Crystal  Symmetry  System  Functional  Net magnetic moment [μB/atom]
MnFe₃PtPd  Pmm2, orthorhombic  (110) slab, 4.3 Å thick layer  r2SCAN  2.4